Simulation summary

## amorphous phase of In-Ga-Zn-O with 1:3:6 cation stoichiometry, In atom (bonded to 5 O; to 6 O without the defect; 2.45 Å from the defect) at an O vacancy holding one H (charge -1; as H on metal; the missing O was bonded to 3 In and 1 Zn; nearest metals In at 2.1 Å, Zn at 2.3 Å, In at 2.4 Å, In at 2.4 Å and In at 3.1 Å)
LAK on r²SCAN geometries results
remark: such values missed their lab check, which had only other elements; a learned potential made the glass; it may ionize in a larger cell; metals trap two of the electrons, and in HSE06 such forms are almost never as stable as charge +1
¹¹⁵In quadrupole coupling C_Q (eQV_zz/h): -166 MHz

## amorphous phase of In-Ga-Zn-O with 10:1:1 cation stoichiometry, In atom (bonded to 4 O and 1 H; to 5 O without the defect; 2.00 Å from the defect) at an O vacancy holding one H (charge +1; as H on metal; the missing O was bonded to 3 In and 1 Zn; nearest metals In at 2.2 Å, In at 2.3 Å, Zn at 2.7 Å, In at 2.7 Å and Zn at 3.6 Å)
LAK on r²SCAN geometries results
remark: such values missed their lab check, which had only other elements; a learned potential made the glass
¹¹⁵In quadrupole coupling C_Q (eQV_zz/h): 138 MHz

## indium gallium oxide (amorphous, 1 In per 2 Ga), In atom (bonded to 6 O; to 5 O without the defect; 3.51 Å from the defect) at interstitial H (charge -1; as H on metal; nearest metals Ga at 1.7 Å, In at 2.1 Å, Ga at 2.5 Å, Ga at 3.1 Å and Ga at 3.4 Å)
DFT-r2SCAN results
remark: such values missed their lab check, which had only other elements; a learned potential made the glass; usually not the lowest form at this charge
¹¹⁵In quadrupole coupling C_Q (eQV_zz/h): -147 MHz
quadrupole asymmetry parameter η: 0.61

## amorphous In-Ga-Zn oxide (In:Ga:Zn = 5:1:6), In atom (bonded to 6 O; 3.63 Å from the defect) at interstitial H (charge -1; as a hydroxyl; nearest metals Zn at 2.4 Å, In at 2.4 Å, Zn at 2.4 Å, In at 2.5 Å and Zn at 2.9 Å)
DFT-r2SCAN results
remark: such values missed their lab check, which had only other elements; a learned potential made the glass; the structure isn't a minimum in HSE06; it may ionize in a larger cell; metals trap two of the electrons, and in HSE06 such forms are almost never as stable as charge +1
¹¹⁵In quadrupole coupling C_Q (eQV_zz/h): -138 MHz
quadrupole asymmetry parameter η: 0.33

## indium zinc oxide (amorphous, 5 In per 1 Zn), In atom (bonded to 6 O at 2.11 to 2.42 Å), pristine, quenched model 4
DFT-r2SCAN results
remark: such values missed their lab check, which had only other elements; a learned potential made the glass
¹¹⁵In quadrupole coupling C_Q (eQV_zz/h): 176 MHz
quadrupole asymmetry parameter η: 0.28

## amorphous phase of In-Ga-Zn-O with 5:1:3 cation stoichiometry, In atom (bonded to 5 O; 3.73 Å from the defect) at an O vacancy holding one H (charge -1; as H on metal; the missing O was bonded to 2 In and 2 Zn; nearest metals In at 1.7 Å, In at 2.0 Å, Zn at 2.3 Å, Zn at 2.9 Å and Ga at 3.6 Å)
DFT-r2SCAN results
remark: such values missed their lab check, which had only other elements; a learned potential made the glass; it may ionize in a larger cell; metals trap two of the electrons, and in HSE06 such forms are almost never as stable as charge +1
¹¹⁵In quadrupole coupling C_Q (eQV_zz/h): 152 MHz
quadrupole asymmetry parameter η: 0.36

## amorphous In-Ga oxide (In:Ga = 1:1), In atom (bonded to 5 O at 2.07 to 2.25 Å) (the higher in coupling of 2 such), defect-free, quenched sample 8
HSE06 on r²SCAN geometries results
remark: such values missed their lab check, which had only other elements; a learned potential made the glass
¹¹⁵In quadrupole coupling C_Q (eQV_zz/h): 319 MHz

## amorphous phase of In-Ga-Zn-O with 3:2:1 cation stoichiometry, In atom (neighbours O at 2.08, 2.13, 2.22, 2.26, 2.27 and 2.58 Å; nearest metal In at 3.17 Å; 2.59 Å from the defect) at interstitial H (charge +1; as a hydroxyl; nearest metals Ga at 2.4 Å, Zn at 2.4 Å, Zn at 2.6 Å, In at 2.6 Å and In at 2.7 Å)
DFT-r2SCAN results
remark: such values missed their lab check, which had only other elements; a learned potential made the glass
¹¹⁵In quadrupole coupling C_Q (eQV_zz/h): -230 MHz
quadrupole asymmetry parameter η: 0.88

## amorphous In-Ga-Zn oxide (In:Ga:Zn = 4:1:1), In atom (neighbours O at 2.10, 2.13, 2.14 and 2.18 Å; H at 1.92 Å; nearest metal In at 3.16 Å; 1.92 Å from the defect) at an O vacancy holding one H (charge +1; as H on metal; the missing O was bonded to 3 In and 1 Zn; nearest metals In at 2.2 Å, In at 2.3 Å, Zn at 2.5 Å, In at 2.6 Å and Ga at 3.3 Å)
DFT-r2SCAN results
remark: such values missed their lab check, which had only other elements; a learned potential made the glass
¹¹⁵In quadrupole coupling C_Q (eQV_zz/h): 291 MHz
quadrupole asymmetry parameter η: 0.37

## indium zinc oxide (amorphous, 1 In per 1 Zn), In atom (bonded to 6 O; 2.59 Å from the defect) at interstitial H (charge +1; as a hydroxyl; nearest metals In at 2.6 Å, In at 2.6 Å, In at 2.8 Å, Zn at 2.9 Å and Zn at 3.1 Å)
LAK on r²SCAN geometries results
remark: such values missed their lab check, which had only other elements; a learned potential made the glass
¹¹⁵In quadrupole coupling C_Q (eQV_zz/h): 129 MHz

## amorphous phase of In-Ga-Zn-O with 1:2:1 cation stoichiometry, In atom (bonded to 6 O; 3.55 Å from the defect) at an O vacancy with one H 3.9 Å away (charge -1; as H on metal; the missing O was bonded to 1 In and 2 Ga; the metals nearest to the vacant site are In at 1.4 Å, Ga at 1.7 Å, Zn at 2.2 Å, Ga at 2.8 Å and Zn at 3.6 Å)
HSE06 on r²SCAN geometries results
remark: such values missed their lab check, which had only other elements; a learned potential made the glass; metals trap two of the electrons, and in HSE06 such forms are almost never as stable as charge +1
¹¹⁵In quadrupole coupling C_Q (eQV_zz/h): 254 MHz

## low-density a-InGaZnO4 (ρ = 4.75 g/cm³), In atom (bonded to 4 O and 1 H; to 5 O without the defect; 2.26 Å from the defect) at an O vacancy holding one H (charge +1; as H on metal; the missing O was bonded to 2 In and 1 Ga; nearest metals Ga at 1.7 Å, In at 2.2 Å, In at 2.3 Å, Ga at 3.0 Å and Zn at 3.1 Å)
LAK on r²SCAN geometries results
remark: such values missed their lab check, which had only other elements; a learned potential made the glass
¹¹⁵In quadrupole coupling C_Q (eQV_zz/h): 295 MHz